Simulation summary

| formula | space group | case | theory | remark | surface energy γ [J m-2] |
|---|---|---|---|---|---|
| LaZn₁₁(112) | No. 141 | - | r2SCAN meta-GGA | - | 1.20 |
| MgV47N24 | Cm | (11-1) surface | r2SCAN meta-GGA | - | 2.66 |
| SrGaSbO₅(110) | No. 15 | - | r2SCAN meta-GGA | - | 1.26 |
| Pb₂Y₂O₇(331) | No. 227 | - | r2SCAN meta-GGA | may be polar | 1.14 |
| CrMn2AlB4 | Pmmm | (001) surface | r2SCAN meta-GGA | - | 1.92 |
| Ti4GeSi7 | P-1 | (20-1) surface | r2SCAN+rVV10 | - | 1.79 |
| Nb3Te4 | P63/m | (10-10) surface | r2SCAN meta-GGA | - | 0.49 |
| CdSc2Se4 | Fd-3m | (111) surface | r2SCAN+rVV10 | - | 0.79 |
| CoPt₄(001) | No. 139 | - | r2SCAN meta-GGA | - | 1.83 |
| CaMo5O8 | P21/c | (010) surface | r2SCAN meta-GGA | - | 1.18 |
| Sc₂GaTe(20-21) | No. 194 | - | DFT-LDA | - | 0.66 |
| LiSr₃Pd(101) | No. 62 | - | r2SCAN meta-GGA | - | 0.35 |
| SnGe₂Si(116) | No. 122 | - | r2SCAN+rVV10 | - | 1.14 |
| TaNbO₄(101) | No. 88 | - | r2SCAN meta-GGA | perhaps lowered by a distortion | 1.30 |
| Cu₂ZnSnTe₃Se(010) | No. 8 | - | r2SCAN meta-GGA | - | 0.38 |
| TmLuOs(102) | No. 62 | - | r2SCAN meta-GGA | - | 1.29 |
| ZrRuTe(100) | No. 216 | - | r2SCAN meta-GGA | - | 1.63 |
| Ni₄Al(121) | No. 87 | - | r2SCAN meta-GGA | - | 2.01 |
| ScNi₅(30-31) | No. 191 | - | r2SCAN meta-GGA | - | 2.18 |
| scandium monoxide(010) | No. 59 | - | r2SCAN meta-GGA | - | 1.14 |
| pyrite-type rhodium ditelluride(201) | - | - | r2SCAN meta-GGA | - | 0.56 |
| Sc3TlN | Pm-3m | (310) surface | r2SCAN+rVV10 | - | 1.94 |
| SrLaInO₄(001) | No. 62 | - | r2SCAN meta-GGA | - | 1.00 |
| Fe₆CoGe(11-20) | No. 166 | - | r2SCAN meta-GGA | - | 2.17 |
| spinel MnRh₂O₄(311) | - | - | r2SCAN+U | may be polar | 1.75 |
| Sr₃CdS₄(210) | No. 215 | - | r2SCAN meta-GGA | - | 0.52 |
| Sr₂Ni₉Ga(110) | No. 65 | - | r2SCAN meta-GGA | - | 1.44 |
| Mg₇MnTa₁₆O₄₈(010) | No. 69 | - | r2SCAN meta-GGA | - | 1.25 |
| Ca₇CdZn₈O₁₆(11-2) | No. 8 | - | r2SCAN meta-GGA | - | 1.16 |
| TiOF | P42/m | (100) surface | r2SCAN meta-GGA | - | 0.57 |
| LaYO3 | Ibca | (110) surface | r2SCAN meta-GGA | - | 1.05 |
| Zr₃Pd₃Sb₄(211) | No. 220 | - | r2SCAN+rVV10 | may be polar | 1.44 |